First-principles data

## TiN (100), bare, reaction [CH3S]* + Ru(EtCp)2 → EtCp* + [CH3S]Ru(EtCp) (Ru(EtCp)2 = bis(ethylcyclopentadienyl)ruthenium) at a full inhibitor layer of methanethiol (bound by MeSH → CH3S* + ½ H2; 6.2 per nm²), 10 Pa gas pressure, 1.78 nm² cell
transition-state theory on rev-vdW-DF2//r2SCAN+rVV10 results
remark: not checked against measurements; from a constrained structure, not a true saddle; its electronic state is in doubt; with estimated vibrations
Arrhenius activation energy of the reaction from the adsorbed state (250 °C): 6.08 eV
log10 of the rate constant of the reaction from the adsorbed state in s⁻¹ (250 °C): -45.1
log10 of the reaction probability per collision (250 °C): -57.9

## bare Mo(110), reaction HfCl4 → HfCl3* + Cl* at a full inhibitor layer of butylphosphonic acid (bound by BuPO3H2 → PC4H10O3* + ½ H2; 5.9 per nm²), 1.54 nm² cell, gas at 10 Pa
transition-state theory on optB88-vdW//r2SCAN+rVV10 results
remark: not checked against measurements; a higher saddle may lie on the way; an inhibitor lifts off the surface, over an unknown barrier; from a constrained structure, not a true saddle; includes a rearrangement of the surface; the inhibitors move aside, over an unknown barrier; the top may be a constrained point on the way into the layer; with estimated vibrations
Arrhenius activation energy of the reaction from the adsorbed state (250 °C): 1.44 eV
log10 of the rate constant of the reaction from the adsorbed state in s⁻¹ (250 °C): -1.4
log10 of the forward rate per site in s⁻¹, ignoring the reverse reaction (250 °C): -10.3

## amorphous Al2O3 with 7.2 OH per nm², reaction [CH3S]* + MoCl5 → Cl* + [CH3S]MoCl4 at a full inhibitor layer of methanethiol (bound by MeSH + OH* → CH3S* + H2O; 4.5 per nm²), less one molecule per cell,, 1.11 nm² cell, gas at 10 Pa
transition-state theory on optB88-vdW//r2SCAN+rVV10 results
remark: not checked against measurements; an unconfirmed saddle; one patch of a glass that a learned potential made; the slab has a lower form; with estimated vibrations
Arrhenius activation energy of the reaction from the adsorbed state (400 °C): 0.43 eV
log10 of the rate constant of the reaction from the adsorbed state in s⁻¹ (400 °C): 10.0
log10 of the reverse rate constant in s⁻¹ (400 °C): 9.5
log10 of the reaction probability per collision (400 °C): 0.0

## a-SiO$_{2}$ with a surface OH coverage of 4.1 per nm², reaction O-H* + SiMe(NMe2)3 → O-SiMe(NMe2)2* + HNMe2 (SiMe(NMe2)3 = tris(dimethylamino)(methyl)silane), 10 Pa gas pressure, 1.45 nm² cell
transition-state theory on ωB97M-V//r2SCAN+rVV10 results
remark: r2SCAN+rVV10 missed its lab check on sticking probabilities; one patch of a glass that a learned potential made; the slab has a lower form
Arrhenius activation energy of the reaction from the adsorbed state (250 °C): 0.77 eV
log10 of the rate constant of the reaction from the adsorbed state in s⁻¹ (250 °C): 4.7
log10 of the reverse rate constant in s⁻¹ (250 °C): -1.3
log10 of the reaction probability per collision (250 °C): -4.9

## 1 ML H(fcc)/Ru(0001), reaction H2 → H* + H*, 10 Pa gas pressure, 1.01 nm² cell
transition-state theory on optB88-vdW//r2SCAN+rVV10 results
remark: r2SCAN+rVV10 missed its lab check on barriers
Arrhenius activation energy of the reaction from the adsorbed state (250 °C): 0.93 eV
log10 of the rate constant of the reaction from the adsorbed state in s⁻¹ (250 °C): 0.1
log10 of the reaction probability per collision (250 °C): -11.6

## Si(100)-(2×1) with H-Si-Si-H surface dimers (one H per dimer atom), reaction Mo(C6H6)2 → Mo(C6H6)* + C6H6, 10 Pa gas pressure, 1.18 nm² cell
transition-state theory on r2SCAN+rVV10 results
remark: this method missed its lab check on sticking probabilities; a lower path may exist; other bonds change too; the saddle covers only part of the step
Arrhenius activation energy of the reaction from the adsorbed state (250 °C): 1.63 eV
log10 of the prefactor of the reaction from the adsorbed state in s⁻¹ (250 °C): 13.3
log10 of the rate constant of the reaction from the adsorbed state in s⁻¹ (250 °C): -2.4
log10 of the reverse rate constant in s⁻¹ (250 °C): 2.6

## non-crystalline Si$_{3}$N$_{4}$ with 4.3 surface NH$_{2}$ and 4.3 surface NH per square nanometer, reaction Ru(tmm)(CO)3 → Ru(tmm)(CO)2* + CO (Ru(tmm)(CO)3 = tricarbonyl(trimethylenemethane)ruthenium) at a full inhibitor layer of benzenethiol (bound by PhSH + NH2* → C6H5S* + NH3; 3.4 per nm²), 10 Pa gas pressure, 1.16 nm² cell
transition-state theory on ωB97M-V//r2SCAN+rVV10 results
remark: not checked against measurements; a higher saddle may lie on the way; from a constrained structure, not a true saddle; its edge-sharing tetrahedra may be unusually reactive; one patch of a glass that a learned potential made; the slab has a lower form; with estimated vibrations
Arrhenius activation energy of the reaction from the adsorbed state (250 °C): 2.86 eV
log10 of the rate constant of the reaction from the adsorbed state in s⁻¹ (250 °C): -14.1
log10 of the reverse rate constant in s⁻¹ (250 °C): 11.1
log10 of the reaction probability per collision (250 °C): -27.1

## amorphous HfO2 with 6.7 OH per nm², reaction [C2H3O2]* + HfCp2Me2 → Me* + [C2H3O2]Hf(C5H5)2Me* (HfCp2Me2 = bis(cyclopentadienyl)dimethylhafnium) at a full inhibitor layer of acetic acid (bound by AcOH + OH* → C2H3O2* + H2O; 6.7 per nm²), 1.19 nm² cell, gas at 10 Pa
transition-state theory on r2SCAN+rVV10 results
remark: not checked against measurements; from a constrained structure, not a true saddle; one patch of a glass that a learned potential made; with estimated vibrations
Arrhenius activation energy of the reaction from the adsorbed state (250 °C): 1.87 eV
log10 of the prefactor of the reaction from the adsorbed state in s⁻¹ (250 °C): 11.3
log10 of the rate constant of the reaction from the adsorbed state in s⁻¹ (250 °C): -6.7
log10 of the reverse rate constant in s⁻¹ (250 °C): 11.6
log10 of the forward rate per site in s⁻¹, ignoring the reverse reaction (250 °C): -13.7

## clean W(110), reaction Hf(MeCp)2Me(OMe) → C14H19HfO* + H* (by C-H scission; Hf(MeCp)2Me(OMe) = methoxo(methyl)bis(methylcyclopentadienyl)hafnium) at a full inhibitor layer of pyridine (bound by pyridine → C5H4N* + ½ H2; 4.7 per nm²), less one molecule per cell,, 10 Pa gas pressure, 1.48 nm² cell
transition-state theory on optB88-vdW//r2SCAN+rVV10 results
remark: not checked against measurements; the reference layer relaxed to a lower form; with estimated vibrations
Arrhenius activation energy of the reaction from the adsorbed state (250 °C): 1.44 eV
log10 of the rate constant of the reaction from the adsorbed state in s⁻¹ (250 °C): -3.2
log10 of the reaction probability per collision (250 °C): -12.7

## bare Cu(111), reaction HfI4 → HfI3* + I* at a full inhibitor layer of acetic acid (bound by AcOH → C2H3O2* + ½ H2; 6.7 per nm²), less one molecule per cell,, 1.48 nm² cell, gas at 10 Pa
transition-state theory on r2SCAN+rVV10 results
remark: not checked against measurements; from a constrained structure, not a true saddle; the inhibitors move aside, over an unknown barrier; the top may be a constrained point on the way into the layer; with estimated vibrations
Arrhenius activation energy of the reaction from the adsorbed state (250 °C): 0.59 eV
log10 of the prefactor of the reaction from the adsorbed state in s⁻¹ (250 °C): 14.1
log10 of the rate constant of the reaction from the adsorbed state in s⁻¹ (250 °C): 8.4
log10 of the reverse rate constant in s⁻¹ (250 °C): -11.8
log10 of the reaction probability per collision (250 °C): -3.4

## clean Co(0001), reaction HfCp(NMe2)3 → C11H22HfN3* + H* (by C-H scission; HfCp(NMe2)3 = (cyclopentadienyl)tris(dimethylamido)hafnium), 10 Pa gas pressure, 0.84 nm² cell
transition-state theory on rev-vdW-DF2//r2SCAN+rVV10 results
remark: this method missed its lab check on sticking probabilities; crowded by its periodic images
Arrhenius activation energy of the reaction from the adsorbed state (250 °C): 0.51 eV
log10 of the rate constant of the reaction from the adsorbed state in s⁻¹ (250 °C): 12.4
log10 of the reverse rate constant in s⁻¹ (250 °C): 8.5
log10 of the reaction probability per collision (250 °C): 0.0

## hydroxylated m-ZrO$_{2}$($\bar{1}$11) with 4.5 bridging OH/nm², reaction C4H9O2* + H2O → C4H10O2 + OH* at a full inhibitor layer of butanal (bound by butanal + H* → C4H9O*; 3.0 per nm²), 10 Pa gas pressure, 1.33 nm² cell
transition-state theory on HSE06-D3(BJ)//r2SCAN+rVV10 results
remark: r2SCAN+rVV10 missed its lab check on layers' densities and losses; a higher saddle may lie on the way
Arrhenius activation energy of the reaction from the adsorbed state (250 °C): 1.25 eV
log10 of the rate constant of the reaction from the adsorbed state in s⁻¹ (250 °C): 0.4
log10 of the reverse rate constant in s⁻¹ (250 °C): 10.4
log10 of the reaction probability per collision (250 °C): -11.2